## potassium copper plutonium sulfide (KCuPuS3) (space group Cmcm, orthorhombic)
r2SCAN shifted to the HSE06 gap results
zero-frequency electronic refractive index: 2.65
high-frequency dielectric constant: 7.00
real refractive index (589 nm): 3.30
birefringence Δn at long wavelengths: 0.702
birefringence at a wavelength of 589 nm: 1.369
optical absorption edge at 1 μm⁻¹ (direct transitions only): 1.67 eV

## Nb2LaRb2O7Cl (space group P4/mmm, tetragonal)
r2SCAN results
size of the La NMR quadrupolar coupling C_Q: 20.4 MHz
highest zero-field quadrupole resonance frequency of the La nuclei: 4.37 MHz
V_zz at the Nb nucleus: -4.30 ×10²¹ V/m²
EFG asymmetry (Nb): 0.00
size of the Nb NMR quadrupolar coupling C_Q: 33.3 MHz
highest zero-field quadrupole resonance frequency of the Nb nuclei: 5.55 MHz

## dysprosium ruthenium boride (DyRu4B4) (space group I4_1/acd, tetragonal)
r2SCAN results
remark: 4f levels left out
calculated band-gap energy: 0.00 eV

## thallium actinium neptunium telluride (Tl3Ac2NpTe6) (space group C2/m, monoclinic)
r2SCAN+rVV10 results
on-site magnetic moment m_Np: 3.86 μ_B

## Sc-Cu-Al compound Sc2CuAl (space group Amm2, orthorhombic)
r2SCAN results
ε_1 at 633 nm: -5.6
imaginary part of the dielectric function at 633 nm: 13

## VP2O7 (space group C2/c, monoclinic)
HSE06 results
calculated band-gap energy: 4.28 eV

## platinum boride (Pt2B) (space group Pnnm, orthorhombic)
r2SCAN results
interband contribution to ε_2 at 3 eV: 14
interband contribution to ε_2 at 5 eV: 14

## potassium technetium bromide (KTcBr5) (space group P-1, triclinic)
r2SCAN+rVV10 results
m_e* along [10−1]: 0.34 m_0
effective mass of electrons at an angle of 18° to [101]: 9.0 m_0

## lithium technetium iodide (Li2TcI6) (space group R-3, rhombohedral)
r2SCAN+rVV10 results
EFG asymmetry (I): 0.03
size of the I NMR quadrupolar coupling C_Q: 755 MHz
highest zero-field quadrupole resonance frequency of the I nuclei: 226 MHz

## ZrP2S6 (space group Fdd2, orthorhombic)
r2SCAN+rVV10 results
c-axis electron effective mass: 1.8 m_0
electron effective mass m_e* along the a direction: 3.9 m_0
conduction-band effective mass along b: 6.8 m_0

## hafnium zirconium oxide (Hf3ZrO8) (space group P-1, triclinic)
r2SCAN results
bulk modulus B_0: 202 GPa

## cesium samarium bismuth telluride (Cs3Sm2BiTe6) (space group C2/m, monoclinic)
r2SCAN+rVV10 shifted to the HSE06 gap results
zero-frequency electronic refractive index: 2.66
high-frequency dielectric constant: 7.09
real refractive index (589 nm): 3.04
birefringence Δn at long wavelengths: 0.175
birefringence at a wavelength of 589 nm: 0.324
optical absorption edge at 1 μm⁻¹ (direct transitions only): 2.81 eV

## RbNaTcCl6 (space group P-31c)
r2SCAN+rVV10 results
average Bader volume per Rb atom: 28.8 Å^3
average Bader volume per Na atom: 9.1 Å^3
average Bader volume per Tc atom: 12.4 Å^3
average Bader volume per Cl atom: 33.6 Å^3

## erbium cobalt antimonide (Er5CoSb2) (space group Pnma, orthorhombic)
r2SCAN+rVV10 results
⟨q_Bader⟩(Er): 1.25 e
⟨q_Bader⟩(Co): -2.42 e
⟨q_Bader⟩(Sb): -1.92 e

## potassium manganese chloride (K2Mn3Cl8) (space group C2/m, monoclinic)
HSE06 results
calculated band-gap energy: 5.12 eV

## strontium lanthanum bismuth oxide (Sr2La4Bi3O2) (space group I4/mmm, tetragonal)
r2SCAN+rVV10 results
interband contribution to ε_2 at 3 eV: 12
interband contribution to ε_2 at 5 eV: 7.7